DFT results

Compound & Symmetry & System & Theory & Remark & Isotropic ¹⁷O hyperfine coupling a [MHz] & Axial ¹⁷O hyperfine coupling b (A∥ = a + 2b) [MHz] \\
\hline
wurtzite ZnO & P63mc & Ag on Zn's site next to N on O's site, charge 0, spin 1, about C1 symmetry, nucleus: O with 3 Zn at 1.94 to 1.95 Å and 1 Ag at 2.23 Å, 3.46 Å from the atom with the most spin & r2SCAN on HSE06 geometries & the ground state is unsure; in a test radical the isotropic part was over 25% off the all-electron value & -9.49 & -5.19 \\
monoclinic HfO$_{2}$ & P2$_{1}$/c & Re-for-Hf substitution, charge +2, spin 1/2, about C1 symmetry, nucleus: O with 1 Re at 1.89 Å and 2 Hf at 2.20 to 2.26 Å, 1.89 Å from the atom with the most spin & r2SCAN on HSE06 geometries & in a test radical the isotropic part was over 25% off the all-electron value & -6.61 & -9.87 \\